First-principles data

a shorted capacitor of tetragonal (P4mm) PbZr0.5Ti0.5O3 (001) between Co-ended CoAl(001) electrodes (17 cation planes thick, ending in PbO, ordered alloy, CsCl-type CoAl strained to fit the film, abrupt single-domain model) was studied in spin-polarized r²SCAN+rVV10 on geometries relaxed without spin (remark: the same calculation in HSE06 missed its lab check; sensitive to spin), where its electron barrier height for polarization directed away from the interface equals 0.81 eV, its electron barrier height for polarization directed toward the interface equals 0.55 eV, its hole barrier height for polarization directed away from the interface equals 2.00 eV and its Schottky barrier for holes Φ_Bp (P toward the contact) equals 2.25 eV.
the reaction Rh(CH2CHCHCH2)(Cp)* → Rh(cyclo[CCHCHCHCH])(CH2CHCHCH2)* + H* on Rh(111) precovered with 1.9 (Cp) per nm² (surface cell area 1.57 nm²) was studied in rev-vdW-DF2, where its transition-state C–H bond length for the bond being broken equals 1.60 Å, its TS imaginary mode frequency with a frozen slab (absolute value) equals 779 cm^-1, its total net Bader charge of the adsorbed species in the TS geometry equals -0.26 e and its ΔE_ZPE‡ for the forward reaction equals -0.13 eV.
W on Si's site in diamond cubic Si (Fd-3m) (charge -1, 1 unpaired electron) was studied in r²SCAN, where its W–Si distance to the 4 nearest Si neighbors equals 2.41 Å.
The nearest metal to an H on metal at an O vacancy holding two H (charge +2) in amorphous Ga-Zn oxide (Ga:Zn = 1:2) was studied in r²SCAN ΔSCF (remark: not checked against measurements; a learned potential made the glass), where its 1σ of the Ga 2p CLS (N = 4 sites with Ga as that atom) equals 0.45 eV.
Within rev-vdW-DF2, the reaction Ir(MeCp)(cod)* → Ir(MeCp)* + cod* on Ir(111) precovered with 5.0 O per nm² (1.61 nm² cell, cod: 1,5-cyclooctadiene) (remark: the barrier may be too high, as the path starts above the reactants' lowest state; DFT didn't follow the whole path) is found to have a transition-state Ir–C bond length for the bond being broken of 2.33 Å, a TS imaginary mode frequency with a frozen slab (absolute value) of 158 cm^-1, a total net Bader charge of the adsorbed species in the TS geometry of 0.61 e and a ΔE_ZPE‡ for the forward reaction of -0.17 eV.
The N_O–W_Hf center in ordered Hf0.5Zr0.5O2 (#7) (polar orthorhombic phase, Hf and Zr in alternate (001) planes, charge -1, spin 1, on the O site with 2 Hf and 2 Zr at a mean 2.19 Å, about C1 symmetry, nucleus: W with 1 N at 2.05 Å and 6 O at 2.06 to 2.30 Å, part of the defect and with the most spin) was studied in r²SCAN on HSE06 geometries (remark: transition-metal guests' couplings missed their lab check; the orbital term is left out, and may be large; the isotropic part lacks core polarization; in a test radical the isotropic part was over 25% off the all-electron value), where its b(¹⁸³W) (hyperfine tensor with A∥ = a + 2b) equals 7.48 MHz.
An O atom (bonded to 1 In and 2 Ga at 1.84 to 2.18 Å) (the higher in coupling of 2 such) in amorphous In-Ga oxide (In:Ga = 1:1) (defect-free, quenched sample 7) was studied in r²SCAN with semicore states (remark: such values missed their lab check; a learned potential made the glass), where its ¹⁷O quadrupole coupling constant (C_Q) equals 4.74 MHz.
the gas-phase protolysis Ir(Me-amd)(CO)2 + HI → IrI(CO)2 + HMe-amd (HMe-amd: N,N'-dimethylacetamidine, Me-amd: N,N'-dimethylacetamidinate) was studied in ωB97X-D3(BJ), where its distance between the newly bonded Ir and I atoms in the first product equals 2.52 Å, its MBO of the newly formed Ir–I bond in product 1 equals 1.04, its Hirshfeld charge of Ir in the first product equals 0.05 e, its d(H–N) of the new bond in the second product equals 1.00 Å and its H–N Mayer bond order in the second product (new bond) equals 0.97.
Within r²SCAN-D4/SMD//B3LYP-D4 with no outer waters, the aqueous equilibrium [Fe(C5H7O2)(H2O)4]²⁺ + C5H7O2⁻ ⇌ [Fe(C5H7O2)2(H2O)2]⁺ + 2 H2O (ligand, in any protonation state: acetylacetonate) (remark: the same calculation in ωB97M-V/SMD missed its lab check; the method's mean absolute error on like measurements is 10.1 log units) is found to have a lg K for complex formation at 25 °C of 22.0.
The band of the Hf-O stretch of OH bonded to Hf (mixed with the bend of OH bonded to Hf; the 3rd highest in wavenumber of 3 such; 2 modes per cell) at the reacting site before the step Hf-O-H* + InMe3 → Hf-O-InMe2* + CH4 (earlier: HfCl4 binds at O-H and loses Cl as HCl, then H2O replaces the grafted group's Cl with OH, releasing HCl (three times)) on SiO2(101) (α-cristobalite, 4.9 single silanols/nm²) (cell area 1.6 nm²) was studied in rev-vdW-DF2 (remark: such values missed their lab check in r2SCAN+rVV10), where its intensity-weighted ⟨ν̃_harm⟩ equals 531 cm^-1.
the (10-10) 180° domain wall in R3c LiTaO3 (X domain wall under a biaxial strain of -3% normal to the polar axis) was studied in HSE06 on r²SCAN+rVV10 geometries (remark: not checked against measurements; the cell's two walls differ), where its domain-wall motion barrier per unit wall area equals 22.6 mJ/m².
Within BEEF-vdW on rev-vdW-DF2 geometries, an ordered monolayer of the alcohol C10H5F17O (R-OH → RO* + ½ H2, R = 1H,1H,2H,2H-perfluorodecyl) on bare W(110) substrate (coverage 3.54 molecules nm⁻², 1 per surface cell) (remark: not checked against measurements) is found to have a ΔE_rxn per molecule (vs uncoated surface + gas, negative if favourable) of -2.06 eV and a φ (uncoated substrate) of 5.06 eV.
Within HSE06 on r²SCAN geometries, a Ga atom (bonded to 4 O; 3.05 Å from the defect) at an O vacancy with one H 4.4 Å away (charge +1; as H on metal; the missing O was bonded to 1 In and 2 Ga; the metals nearest to the vacant site are Ga at 2.1 Å, Ga at 2.5 Å, In at 2.7 Å, In at 3.1 Å and Ga at 3.2 Å) in amorphous indium gallium oxide with an atomic In:Ga ratio of 2:1 (remark: such values missed their lab check; a learned potential made the glass) is found to have a ⁷¹Ga C_Q of -7.6 MHz.
crystalline InGaZnO4 (R3m) at a substitutional Sr doping level of 1.4×10²¹/cm³ (Zn-site fraction 11.1%) (Ga and Zn on separate crystal planes, periodically arranged neutral dopants, cell fixed to the undoped r2SCAN one, spin-orbit interaction omitted) was studied in HSE06 on r²SCAN geometries (remark: not checked against measurements), where its cell volume times rms matrix element of the dopant potential between conduction states separated by 0.73 Å⁻¹ and lying 1.51 eV from the band edge equals 20 eV Å³.
Within r²SCAN, Sc diffusion by exchange with a vacancy in hexagonal VN (#187) (substituting for V, as a complex with a vacant V site) (remark: a structure wasn't relaxed in its final electronic state) is found to have a net Bader charge of the Sc atom in the transition state of 1.70 e, a local magnetic moment on Sc in the transition state of 0.02 μB, a saddle-point relaxation volume of 6.2 Å^3, a d_min(Sc-N) at the TS of 2.10 Å and a d_min(Sc-V) at the TS of 2.66 Å.
A C atom (in C11H10Co2O5; bonded to H, C and Co, and to Pt of the surface) of the adsorbed product of the step CCTBA → CO* + C11H10Co2O5* (CCTBA dissociates at its Co-C bond) on adsorbate-free Pt(111) (θ = 0.94 nm⁻²) was studied in RPBE ΔSCF on r²SCAN+rVV10 geometries (remark: not checked against measurements; the program warned about the relaxation's electronic state; the product may have lower forms), where its core-level C 1s binding-energy shift (relative to C bonded to H, C and 2 Co in gaseous CCTBA, after adding the adsorbate-free surface's work function) equals -1.01 eV.
Mn/Ag(110) (single adatom) was studied in PBEsol (remark: the same calculation in r2SCAN+rVV10 missed its lab check on barriers), where its activation energy for adatom hopping along the easiest direction equals 0.201 eV, its adatom migration barrier for hopping in the second most favorable direction equals 1.126 eV and its barrier for replacement of a surface-layer atom by the adatom (exchange process) equals 0.195 eV.
One impact of a neutral 15 eV Ar atom on freestanding graphene (incident along the normal, aimed at a point 0.1 Å from the highest C atom, on a line that passes 0.10 Å from C at the top and 1.36 Å from C at the top, slab at 0 K) was studied in r²SCAN molecular dynamics (remark: one trajectory, not a mean), where its largest depth attained by Ar along the inward normal from the uppermost host atom (negative above it) equals -1.21 Å, its minimum projectile–C separation during the impact equals 1.79 Å and its highest recoil energy among the slab's carbon atoms equals 2.51 eV.
Within r²SCAN, W diffusion in bulk hcp Ru (remark: this method missed its lab check) is found to have a W–V pair migration energy (Ru sites) of 2.46 eV.
The Ti_Zr–V_O center in monoclinic ZrO2 (#14) (charge 0, spin 1, on the O site with 3 Zr at a mean 2.09 Å, about C1 symmetry, nucleus: O with 4 Zr at 2.10 to 2.28 Å, 4.92 Å from the atom with the most spin) was studied in PBEsol on HSE06 geometries, where its ¹⁷O A_iso equals -2.42 MHz, its anisotropic part b of the ¹⁷O hyperfine interaction (A∥ = a_iso + 2b) equals -0.57 MHz and its atomic spin population (Voronoi partitioning) equals 0.009 electrons.
Within r²SCAN on HSE06 geometries, C on O's site next to Ga on Al's site in α-Al2O3 (R-3c) (charge +1, spin 1/2, about C1 symmetry, nucleus: O with 4 Al at 1.85 to 2.17 Å, 2.5 Å from the atom with the most spin) (remark: this charge is never the stable one; in a test radical the isotropic part was over 25% off the all-electron value) is found to have a ¹⁷O A_iso of -31.2 MHz and an anisotropic part b of the ¹⁷O hyperfine interaction (A∥ = a_iso + 2b) of -10.1 MHz.
Within rev-vdW-DF2, H2* dissociation to 2 H* on RhAl(110) (Al/Rh termination, 8.9 CH3/nm² precoverage) (surface cell area 1.01 nm²) (remark: not checked against measurements) is found to have a surface reaction energy ΔE, each adsorbate in its own cell of -0.17 eV.
Within harmonic transition-state theory on optB88-vdW//rev-vdW-DF2, the reaction SiH3CH3* → CH3* + SiH3* on Si-terminated C54-TiSi2(111) precovered with 10.3 CH3 per nm² (1.36 nm² cell) (remark: the same calculation in rev-vdW-DF2 missed its lab check on clean surfaces' barriers; the surface itself rearranges; the layer rearranges into a lower form than its reference; the layer has a lower arrangement that the search missed; counts from the reactant's rearranged layer; may include a further rebuilding of the surface; the barrier may be too low, as DFT didn't follow the whole path) is found to have a log10 k_f(200 °C) in s⁻¹ of -18.6, a log10 k_f(300 °C) in s⁻¹ of -13.1 and a log10 k_f(400 °C) in s⁻¹ of -9.2.
Within transition-state theory with Eckart tunneling on PW6B95-D3(BJ)//ωB97X-D3(BJ), the gas-phase protolysis TaI5 + HBr → TaBrI4 + HI (remark: the same calculation in ωB97M-V missed its lab check on rates) is found to have a log10 of the high-pressure-limit rate constant (cm³ molecule⁻¹ s⁻¹) at 100 °C of -14.3, a log10 of the high-pressure-limit rate constant (cm³ molecule⁻¹ s⁻¹) at 200 °C of -14.1, a log10 of the high-pressure-limit rate constant (cm³ molecule⁻¹ s⁻¹) at 300 °C of -13.9 and a log10 of the high-pressure-limit rate constant (cm³ molecule⁻¹ s⁻¹) at 400 °C of -13.8.
a single Zr adatom at a close-packed step on vicinal Cu(100) was studied in r²SCAN+rVV10 (remark: this method missed its lab check on barriers; the adatom is metastable, as it's lower once it enters or rearranges the surface), where its terrace hopping barrier, upper terrace equals 0.475 eV, its diffusion barrier for hopping along the lower step edge equals 0.288 eV, its E_a for step descent by hopping (initial state at the upper step edge) equals 1.192 eV, its saddle-point energy for hopping down the step relative to the terrace-diffusion saddle point equals 0.928 eV, its step-down diffusion barrier via atomic exchange, relative to the upper-edge site equals 0.296 eV and its ΔE_ES for the exchange mechanism, E_TS(descent) − E_TS(terrace) equals 0.032 eV.
Within RPBE//rev-vdW-DF2, the reaction Mo(PhMe)2* → Mo(PhMe)* + PhMe* on Mo(110) precovered with 9.1 O per nm² (surface cell area 1.75 nm²) (remark: includes a transfer of charge that depends on the cell, and is probably overstated; the barrier may be too high, as the path starts above the reactants' lowest state; the path may rise further; only an estimate, as no saddle converged) is found to have an energy barrier for the surface reaction from the adsorbed initial state of 3.07 eV.
One triplet O2 molecule in La2Si2O7 with an amorphous structure (energetically preferred site in one glass model, centered 2.32 Å from the nearest atom of the unperturbed network, closest approach O–O at 2.76 Å, guest at rest) was studied in r²SCAN+rVV10 (remark: a learned potential made the glass; bonds of the glass change; the search can miss sites where the gas takes an electron or reacts), where its rigid-host harmonic ω_max of the guest equals 1560 cm^-1, its 2nd highest harmonic eigenfrequency of the guest with the glass immobilised equals 180 cm^-1, its 3rd highest guest harmonic frequency in the frozen-host approximation equals 170 cm^-1, its 4th highest harmonic frequency from the guest-only partial Hessian equals 140 cm^-1, its 5th highest harmonic frequency from the guest-only partial Hessian equals 110 cm^-1 and its 6th highest harmonic frequency from the guest-only partial Hessian equals 70 cm^-1.
Interstitial Zn at the Al core of the 90° Shockley partial in AlAs (F-43m) (Burgers vector 1/6⟨112⟩, line along ⟨110⟩, glide plane (111), core structure: glide set, with the double-period reconstruction, one defect per 16.1 Å of line) was studied in HSE06 on r²SCAN geometries (remark: not checked against measurements), where its thermodynamically stable defect charge state at the core, midgap Fermi level equals 2 e, its most stable charge state in the bulk with the Fermi level at mid-gap equals 2 e and its charge transition level ε(+2/0) in the bulk, relative to the VBM equals 1.34 eV.
Within harmonic transition-state theory on r²SCAN+rVV10//rev-vdW-DF2, COH* → CO* + H* on D0₂₃-ZrAl3(110), Al-terminated (remark: the same calculation in rev-vdW-DF2 missed its lab check on barriers) is found to have a log10 k_f(200 °C) in s⁻¹ of 8.1, a log10 k_f(300 °C) in s⁻¹ of 9.0, a log10 k_f(400 °C) in s⁻¹ of 9.6 and a log10(k_rev/s⁻¹) at 300 °C, per site at unit coverages of -1.0.
Within ωB97M-V//ωB97X-D3(BJ), the gas-phase dissociation SbCl3(OMe2)⁺ → SbCl2(OMe2)⁺ + Cl (remark: not checked against measurements) is found to have a fragmentation energy at 0 K of 0.77 eV.
Within HSE06, the Al_Sn–Al_Sn center in cassiterite (SnO2) (lowest-energy configuration for each charge state) (remark: the supercell may bias an open shell's anisotropy; not checked against measurements) is found to have a CTL (0/-1) referenced to the valence band edge, cell volume changed hydrostatically by -1.5% of 0.613 eV, a CTL (0/-1) referenced to the valence band edge, cell volume changed hydrostatically by +1.5% of 0.651 eV, a (0/-1) charge transition level above the VBM at -2% biaxial strain in the (001) plane of 0.627 eV, a (0/-1) charge transition level above the VBM at +2% biaxial strain in the (001) plane of 0.651 eV, a CTL (0/-1) from the valence band edge at -1% strain, [100] uniaxial loading, most favourable orientation of 0.636 eV and a CTL (0/-1) from the valence band edge at +1% strain, [100] uniaxial loading, most favourable orientation of 0.639 eV.
The O atom (of those within 4 Å) whose 1s level changes most at an O vacancy (charge +2) in amorphous InGaZnO4 of low density (5.24 g/cm³) was studied in LAK with a full core hole on r²SCAN geometries (remark: such values missed their lab check; a learned potential made the glass; some sites aren't minima in HSE06; most sites include a lasting rearrangement of the glass), where its averaged shift in the mean absorption energy of the O K edge relative to the same atom without the defect, 3 sites bonded to 2 In, 1 Ga and 1 Zn equals -0.27 eV, its site-averaged oxygen K-edge X-ray absorption centroid shift (4 sites bonded to 2 indium and 1 zinc atoms, each referenced to the same atom without the defect) equals -0.17 eV, its site-averaged oxygen K-edge X-ray absorption centroid shift (3 sites bonded to 2 indium and 2 zinc atoms, each referenced to the same atom without the defect) equals -0.16 eV and its averaged shift in the mean absorption energy of the O K edge relative to the same atom without the defect, 5 sites bonded to 1 In, 1 Ga and 1 Zn equals -0.19 eV.